## AgAl₉CuPt [P4mm, #99], neutral Al-on-Pt antisite defect, simulation box of 48 atoms
r²SCAN+SOC results
electronic density of states near the Fermi level (within about 0.4 eV): 0.280 states/eV per atom

## AgInMg₂Te₄ [I4̄2m, #121], Cd-for-In substitution, 1 out of 5
DFT (r2SCAN) results
energy of substitution: 0.92 eV

## (110) Co₂Ni₂Pt surface [I4/mmm, #139], thickness t = 5.5 Å
DFT (r2SCAN) results
work function: 4.92 eV

## TiMoC [R3m], (11-20) surface, 4.5 Å film
DFT (PBEsol) results
surface energy γ: 3.34 J/m^2

## (100) AsLi₂S₄Tl surface [I4̄2m, #121], thickness t = 16.5 Å
r²SCAN+SOC results
remark: doubtful: it includes the strain energy of another functional's geometry
surface energy γ: 0.29 J/m^2

## Cs2NaScH6 [Fm-3m]
WC results
bulk modulus B0: 20 GPa

## PuOF [P4/nmm], (100) surface, 5.9 Å film
SevenNet-l3i5 (machine-learned potential) results
surface energy γ: 0.64 J/m^2

## CaPbS₃Zn [Cmcm, #63]
DFT (PBEsol) results
strong-absorption onset (α = 10 μm⁻¹): 2.704 eV
reflectance R at λ = 589 nm: 28.45 %
589 nm refractive index: 3.285
extinction coefficient κ (λ = 589 nm): 0.053
193 nm refractive index: 1.278
extinction coefficient κ (λ = 193 nm): 1.744

## CrCu8 [I4/mmm], (001) surface, 3.6 Å film
HSEsol results
remark: doubtful
work function: 4.49 eV

## Ca₃MgO₄ [P4/mmm, #123], neutral Ca vacancy (site 2 of 2), supercell size: 32 atoms, reference: pure elements
DFT (PBEsol) results
energy of formation: 8.76 eV

## (112̄0) Sn₃SrTi surface [P6₃/mmc, #194], thickness t = 6.9 Å
DFT (r2SCAN) results
work function: 4.20 eV

## HfSe₃Te₃Zr₂, Br-for-Te substitution (site 3 of 3) in a sheet, 1 out of 9
DFT (r2SCAN) results
work function: 4.88 eV

## HfS₆TaZr [P312, #149], neutral interstitial Ta, simulation box of 27 atoms
rVV10 results
electronic density of states near the Fermi level (within about 0.4 eV): 0.372 states/eV per atom

## ordered In₀.₁₂₅Ga₀.₈₇₅P₀.₆₂₅As₀.₃₇₅ [Cm, #8], Ge-for-Ga substitution (site 6 of 7), 7.14% Ge doping
hybrid DFT (HSE06) results
theoretical HOMO-LUMO gap: 0.000 eV

## NiTeO4 [P21/c], F substituting for O (next to 2 Ni and 1 Te), 1 in 24
TM results
theoretical largest energy gap near the Fermi level: 0.474 eV
theoretical HOMO-LUMO gap: 0.000 eV

## Co₂NiTi [P4/mmm, #123], neutral Ti vacancy, simulation box of 32 atoms
DFT (r2SCAN) results
remark: doubtful
average outward relaxation of the first-neighbor shell around the defect: -0.069 Å
largest displacement magnitude among host-lattice atoms: 0.102 Å

## Al₃Ru₄Ti [I4/mmm, #139], neutral Al vacancy (site 1 of 2), simulation box of 32 atoms
DFT (r2SCAN) results
average outward relaxation of the first-neighbor shell around the defect: -0.042 Å
largest displacement magnitude among host-lattice atoms: 0.055 Å

## Hf4CoAg [P4/mmm], (110) surface, 8.9 Å film
DFT-LDA results
work function: 3.63 eV

## ScZrZn2 [Cmcm], (010) surface, 9.3 Å film
PET-OMAD-S (machine-learned potential) results
surface energy γ: 1.52 J/m^2

## AsCa₂MgP [Cmc2₁, #36]
r²SCAN+rVV10 results
theoretical E_gap: 1.67 eV

## CrRu₂ [Pnma, #62]
MACE-MPA-0 (machine-learned potential) results
VRH shear modulus G: 97.21 GPa
Hill Young's modulus EH: 261.7 GPa
polycrystalline Poisson's ratio ν (Hill average): 0.346
polycrystalline longitudinal elastic wave velocity vl: 6.255 km s⁻¹
vt (polycrystal): 3.034 km s⁻¹
Debye temperature derived from elastic moduli: 428.2 K

## CoHfNbSi₂ [C2/m, #12], Ga-for-Si substitution (next to 3 Co, 4 Hf, 1 Nb and 1 Si), 1 out of 12
DFT (r2SCAN) results
energy of substitution: 1.13 eV

## Co₄FeGe, (100)-oriented film, ~15 Å thick, indexed on the ordered crystal's axes
DFT-LDA results
total magnetic moment per atom: 1.24 Bohr magnetons per atom

## P₃V₅ [P6₃/mcm, #193], neutral interstitial vanadium, simulation box of 32 atoms
DFT (r2SCAN) results
electronic density of states near the Fermi level (within about 0.4 eV): 0.752 states/eV per atom

## (010) Cu₃Nb₂O₈ surface [P1̄, #2], thickness t = 9.6 Å
DFT (PBEsol) results
remark: not the ground state; doubtful
E_vac − E_VBM: 3.41 eV

## (112̄0) IrPtRh₂ surface [R3̄m, #166], thickness t = 8.1 Å
HSE12s results
theoretical E_gap: 0.00 eV

## (112̄0) NSnY₂ surface [R3̄m, #166], thickness t = 3.5 Å
DFT-LDA results
theoretical E_gap: 0.00 eV

## La₂PbPd₂ [P4/mbm, #127], Sn-for-Pb substitution, 1 out of 6
GAM results
remark: doubtful: it includes the strain energy of another functional's geometry
energy of substitution: -0.53 eV

## (101̄0) AsHf₂ surface [P6̄2m, #189], thickness t = 6.2 Å
DFT (r2SCAN) results
average nearest-neighbour interatomic distance: 2.725 Å
separation of the film's two opposite outermost atomic planes: 4.585 Å
smallest interatomic separation: 2.675 Å

## N₆Sc₃TaTi₂ [C2/m, #12], vanadium-for-Ti substitution, 1 out of 6
DFT (PBEsol) results
energy of substitution: 1.56 eV

## NbW6Al [C2/m]
PET-MAD-S 1.6 (machine-learned potential) results
V/N: 16.0 Å³ per atom

## (100) BaGa₂Si₂Sr₂ surface [Immm, #71], thickness t = 10.4 Å
DFT (r2SCAN) results
average nearest-neighbour interatomic distance: 2.841 Å
separation of the film's two opposite outermost atomic planes: 9.315 Å
smallest interatomic separation: 2.362 Å